## amorphous HfO2 surface bearing 6.7 OH groups per nm², reaction CoCp(CO)2 → Co(C5H5)(CO)* + CO (CoCp(CO)2 = dicarbonyl(cyclopentadienyl)cobalt), 1.19 nm² cell
r²SCAN+rVV10 results
remark: one patch of a glass that a learned potential made; other bonds change too; the saddle may be that of another motion
net Bader charge of the reacting O atom at the TS: -1.33 e
net Bader charge of the reacting Co atom at the TS: 0.70 e
net Bader charge of the reacting C atom at the TS: 1.12 e

## bare TiN(100) slab, dicobalt hexacarbonyl tert-butylacetylene adsorbed, 1.16 nm² cell
r²SCAN+rVV10 results
remark: the adsorbed molecule has a nearly broken bond
supercell dipole moment change due to adsorption, positive when the positive end points to the vacuum: -0.61 e Å
adsorption-induced work function change: 0.89 eV
zero-point energy (ZPE) contribution to the adsorption energy: -0.02 eV

## amorphous SiO2 with 4.1 OH per nm², reaction [C8H17O3P]H* + Hf(NMe2)4 → [C8H17O3P]Hf(NMe2)3* + HNMe2 (Hf(NMe2)4 = tetrakis(dimethylamido)hafnium) at a full inhibitor layer of octylphosphonic acid (bound by OctPO3H2 + OH* → PC8H18O3* + H2O; 4.1 per nm²), 1.45 nm² cell
ωB97M-V//r²SCAN+rVV10 results
remark: not checked against measurements; a product has no bond to the surface, and might desorb; one patch of a glass that a learned potential made; other bonds change too; the slab has a lower form
overall energy change of reaction from isolated reactants to isolated products: -0.74 eV

## bare W(110) surface, reaction C11H26NSi* → C8H17* + C3H9NSi* at a full inhibitor layer of (dimethylamino)dimethyl(octyl)silane (bound by SiMe2(nOct)(NMe2) → SiC11H26N* + CH3*; 1.3 per nm²), 1.48 nm² cell
r²SCAN+rVV10 results
remark: an unconfirmed saddle; the saddle may be that of another motion
net Bader charge of the reacting Si atom at the TS: 1.14 e
net Bader charge of the reacting C atom at the TS: -0.31 e
net Bader charge of the reacting N atom at the TS: -1.41 e